{"formula": "SiH₂OC(CH₃)(CHC(CH₃)(O))* → SiHOC(CH₃)(CHC(CH₃)(O))* + H* on Rh(211)", "xc": "harmonic transition-state theory on optB88-vdW//rev-vdW-DF2", "remark": "the same calculation in rev-vdW-DF2 missed its lab check on barriers; a bond is so stretched that an adsorbate may be little more than its pieces", "log10 of the backward rate constant in s⁻¹ (300 °C, per site at unit coverages)": 7.1}
{"formula": "the reaction AlH(CH3)2* + TiBr4* → AlH(CH3)2Br* + TiBr3* on Al-terminated γ-TiAl(110)", "xc": "harmonic transition-state theory on r2SCAN+rVV10//rev-vdW-DF2", "remark": "the same calculation in rev-vdW-DF2 missed its lab check on barriers; a bond is so stretched that an adsorbate may be little more than its pieces; the energy of spin polarization is rev-vdW-DF2's; the barrier may be too low, as DFT didn't follow the whole path; the slab's lower magnetic state isn't used", "log10 of the backward rate constant in s⁻¹ (300 °C, per site at unit coverages)": 0.6}